Calculated properties

| Compound | Symmetry | System | Functional | Remark | Result |
|---|---|---|---|---|---|
| the reaction SiCl2* → SiCl* + Cl* on Mo/Si-terminated tetragonal MoSi2(110) | - | - | RPBE//rev-vdW-DF2 | - | activation barrier relative to the adsorbed reactant 0.15 eV; saddle-point energy with respect to the gaseous reactant -1.60 eV |
| Si–N bond cleavage by water, assisted by acetic acid, in the aqueous phase for the silicon nitride cluster SiF3–N(SiH3)2 | - | associative pathway, 3 additional explicit waters, etchant concentration 1 mol/L | ωB97M-V/C-PCM//B3LYP-D4 | this method missed its lab check | relative Gibbs energy of TS4 (Si-N bond breaking, 25 °C, separated reactants set to zero) 19.5 kJ mol⁻¹; ΔG(separated reactants → product complex) at 25 °C -3.3 kJ mol⁻¹ |
| H-doped Σ3 (112)[1-10] symmetric tilt grain boundary of fcc Al | - | interstitial, 1.28 solute atoms/nm² | PBEsol + Landauer transport | the same calculation in r2SCAN missed its lab check on pure metals' clean boundaries; the solute changed the boundary's structure; may not be converged | ΔRA relative to the clean boundary 0.008 fΩ m²; AR 0.304 fΩ m²; electron reflection coefficient R (mean) 31.2 %; ballistic Landauer conductance per unit area 1.027 ×10¹⁵ S/m² |
| gaseous Ru(EtCp)(CO)2 | - | name: dicarbonyl(ethylcyclopentadienyl)ruthenium | binary-encounter-Bethe (BEB) theory on G0W0 levels//ωB97X-D3(BJ) | not checked against measurements | ionization rate constant Kiz for Maxwellian electrons at Te = 2 eV 1.3e-15 m³/s; ionization rate constant Kiz for Maxwellian electrons at Te = 3 eV 8.1e-15 m³/s; ionization rate constant Kiz for Maxwellian electrons at Te = 5 eV 4.5e-14 m³/s; ionization rate constant Kiz for Maxwellian electrons at Te = 10 eV 2.1e-13 m³/s |
| amorphous SiO2 with 4.1 OH per nm² | - | band of the twist of CH2 bonded to two C (mixed with the twist of CH2 bonded to C and N; the higher in wavenumber of 2 such; one mode per cell) at the reacting site after the step O-H* + SiMe3(NC4H8) → O-SiMe2(NC4H8)* + CH4, 1.5 nm² cell | r2SCAN+rVV10 | not checked against measurements; one small patch, and a learned potential made the glass; the product may have lower forms | infrared intensity per cell for polarization perpendicular to the surface 0.2 km/mol |
| w-Al0.67Sc0.33N(0001) capacitor (Pt(111) electrodes, shorted, V = 0) | - | 8 cation planes, ordered alloy with zigzag chains of the minority cation, fcc Pt strained to the film, abrupt single-domain model, first metal plane of the top electrode replaced by Mo, polarization pointing toward the top interface | HSE06 band edges on the r2SCAN+rVV10 line-up | this method missed its lab check; an electrode reconstructed | conduction-band offset from the electrode Fermi level (P away from the interface) 2.14 eV; electron injection barrier at the electrode to which the polarization points 1.83 eV; φBp at the interface where P points from the electrode into the film 2.00 eV; hole barrier height for polarization directed toward the interface 2.31 eV |
| Rh(100) with subsurface interstitial N | - | nitrogen overlayer of 5.2 atoms/nm² (3 per cell), most loosely bound atom at its most stable interstitial site within a depth of 2.15 Å, others left adsorbed | BEEF-vdW on rescaled rev-vdW-DF2 geometries | the same calculation in rev-vdW-DF2 missed its lab check on pure metals | energy relative to adsorbed N 1.15 eV |
| the aqueous cleavage of the Zr-O bond of Zr(OSiH3)2(OH)-OSiH3 (a cluster model of a silicate of Zr) by HF | - | 3 further explicit waters, etchant at 1 mol/L, a path on which the metal first binds the new group | ωB97M-V/C-PCM//B3LYP-D4 | this method missed its lab check; the change with temperature is unreliable; the metal has fewer neighbors than in many solids, so may react far more easily than its film; the metal may hold too few waters; ωB97M-V's barriers on metals are below measured ones; forms with a further bridge, which can be much lower, were left out | common logarithm of the transition-state theory (TST) rate per bond per second in 1 molar etchant at 80 °C 2.4 |
| clean (111) surface of iridium | - | C atom (bonded to 2 H and 2 C; one of 2 alike) of intact adsorbed (1,3-cyclohexadiene)(methylcyclopentadienyl)iridium, at a coverage of 0.98/nm² | r2SCAN on r2SCAN+rVV10 geometries | partly dissociated, with a bond stretched by over 18% | Bader charge on C in the ground state 0.04 e |
| aqueous-phase Si-N cleavage by HF + HCl in Si(OH)3-NHSi(OH)3 (SiN cluster model) | - | extra explicit H2O: 3, etchant: 1 mol/L, preassociated, mechanism: associative | LC-ωPBE-D3(BJ)/SMD//B3LYP-D4 | this method missed its lab check | Gibbs free energy of association of the separated reactants into the reactant complex at 25 °C 10.3 kJ mol⁻¹; free energy of TS1 (Si–F formation with H transfer) relative to the isolated reactants at 25 °C 17.8 kJ mol⁻¹; Gibbs free energy change for forming the intermediate adduct from the separated reactants at 25 °C -27.1 kJ mol⁻¹; ΔG_TS2 relative to the free reactants (Si-N breaking, T = 25 °C) -8.4 kJ mol⁻¹; ΔG(separated reactants → product complex) at 25 °C -72.9 kJ mol⁻¹ |
| monoclinic ZrO2 | P21/c | Ge on Zr's site next to interstitial O, charge +1, spin 1/2, about C1 symmetry, nucleus: O with 3 Zr at 2.05 to 2.15 Å, 2.98 Å from the atom with the most spin | r2SCAN on HSE06 geometries | - | ¹⁷O quadrupole coupling constant 1.78 MHz; Voronoi spin population of the atom 0.047 electrons |
| bare Pt(111) | - | ordered monolayer of the alkyne C20H38 (R-C≡CH → RCC* + ½ H2, R = octadecyl), 4.28 molecules per nm², 2 per cell | optB88-vdW on rev-vdW-DF2 geometries | not checked against measurements; includes a rearrangement of the surface | ΔE_rxn per molecule (vs uncoated surface + gas, negative if favourable) -3.17 eV |
| gas-phase abstraction Ru(dmbd)(CO)3 + O → Ru(CH3C(CH2)C(CH2)CH2)(CO)3 + OH | - | dmbd: 2,3-dimethylbutadiene | PW6B95-D3(BJ)//ωB97X-D3(BJ) | the same calculation in ωB97M-V missed its lab check on transition metals' reaction enthalpies | ΔrH(298 K) -43.6 kJ mol⁻¹ |
| corundum (alumina) | - | pair made of fluorine incorporated on the oxygen sublattice and chlorine incorporated on the oxygen sublattice, charge +1, spin 1/2, about C1 symmetry, nucleus: Cl with 4 Al at 2.17 to 2.30 Å, part of the defect, 3.86 Å from the atom with the most spin | HSE06 | this charge is never the stable one; the isotropic part lacks core polarization; in a test radical the isotropic part was over 25% off the all-electron value | isotropic hyperfine parameter A_iso of chlorine-35 38.4 MHz; b(³⁵Cl) (with A∥ = a + 2b) 1.31 MHz |
| Ge dangling bond (backed by three Ge) with added SH near the Al2O3/Ge(001) interface | - | interface 2 (lower Ge(001) face in contact with Al2O3), 0.5 Å into the Ge | HISS | one site in one model; the site was built around H, so may be tight; a lower structure may be missing; not checked against measurements | EB vs. free SH radical, positive if bound, constant charge 0 1.90 eV; binding energy of SH (positive for bound) referenced to the free SH radical, EF at the valence-band maximum of Ge 1.90 eV; Eb relative to an isolated SH radical (positive if bound), EF at midgap of Ge 1.80 eV; binding energy (positive if bound) relative to a free SH radical, Fermi level at the CBM of Ge 1.34 eV |
| NiSi2 (nickel disilicide) | Fm-3m | iron incorporated on the silicon sublattice | PBEsol on r2SCAN geometries | not checked against measurements | heat of solution of iron (references: bulk Fe and bulk Si) 0.30 eV |
| amorphous 3:1:2 indium-gallium-zinc oxide | - | interstitial H (charge -1; with two electrons trapped on metals) | r2SCAN | not checked against measurements; a learned potential made the glass; with the core hole its sign may differ; most sites may ionize in a larger cell; some sites aren't minima in HSE06; some sites include a lasting rearrangement of the glass; most sites are probably less stable than at charge +1 | scatter (1σ) of the initial-state O 1s binding-energy shift among 28 sites, each averaged over the non-hydroxyl O within 4 Å of the defect, relative to the same atoms without it 0.14 eV |
| cubic yttrium oxide | Ia-3 | pair made of hafnium incorporated on the yttrium sublattice and aluminum incorporated on the yttrium sublattice, charge state -1, Y site with 6 O neighbours at 2.25–2.33 Å and Y site with 6 O neighbours at 2.28 Å | r2SCAN | - | Bader charge on a single O atom at 1.9 Å from the defect centre -1.38 e; Bader charge on a single O atom at 2.0 Å from the defect centre -1.41 e; Bader charge on a single O atom at 2.3 Å from the defect centre -1.60 e; Bader charge on a single O atom at 2.9 Å from the defect centre -1.45 e; Bader charge on a single Y atom at 3.0 Å from the defect centre 2.21 e; Bader charge on a single O atom at 3.2 Å from the defect centre -1.59 e |
| bare Ru(0001) | - | band of the antisymmetric N-C stretch of CH3 bonded to N (mixed with the rock of CH3 bonded to N; one mode per cell) at the reacting site before the step SiMe3* → SiMe2* + Me* (earlier: SiMe3(NMe2) dissociates at its bond to NMe2), 1.0 nm² cell | rev-vdW-DF2 | - | average length of the stretching bonds 1.467 angstrom |
| clean Cu2O(111) surface | - | B atom (in B2H6; bonded to 4 H, and to Cu of the surface) of reacted B2H6 (rearranged), at a coverage of 0.81/nm² | HSE06 ΔSCF on r2SCAN+rVV10 geometries | not checked against measurements; another termination may be more stable; the surface is metastable, as it has a lower form; includes a rearrangement of the slab; other products may be lower | B 1s core-electron binding energy shift (ΔCEBE) relative to B bound to 4 H and B in an isolated B2H6 molecule -3.06 eV |
| gas-phase dissociative ionization e⁻ + Pd(NH2)(hfac) → Pd(NH2)⁺ + hfac + 2 e⁻ | - | hfac: hexafluoroacetylacetonato | B2GP-PLYP-D3(BJ)//ωB97X-D3(BJ) | not checked against measurements | Eth (thermochemical, 0 K) 11.25 eV |
| H_i defect in amorphous In-Ga-Zn oxide, cation ratio In:Ga:Zn = 1:4:1 | - | 174-atom cell, configuration 6 | HISS | a learned potential made the glass; the activation energy is too high, to judge by measurements | minimax barrier for long-range diffusion starting at the lowest-energy site, charge state +1 1.39 eV |
| gas-phase abstraction WH2Cp2 + Br → WHCp2 + HBr | - | - | ωB97M-V//ωB97X-D3(BJ) | - | Eckart κ(T) for the highest transition state at T = 100 °C 1; Eckart κ(T) for the highest transition state at T = 200 °C 1; Eckart κ(T) for the highest transition state at T = 300 °C 1; Eckart κ(T) for the highest transition state at T = 400 °C 1 |
| fluorinated wurtzite ZnO(10-10) with 11.9 F per nm² | - | C atom (in CH3; bonded to 3 H, and to Zn of the surface) of reacted GaMe3 (split into C2H6Ga (on F and O) and CH3 (on Zn)), at a coverage of 0.75/nm² | r2SCAN+rVV10 | the surface is metastable, as it has a lower form; other products may be lower | bonded C–H distance 1.09 angstrom; r(C_ads–Zn_surf) 1.90 angstrom; perpendicular height above the outermost heavy atom of the adsorbate-free substrate 1.2 angstrom |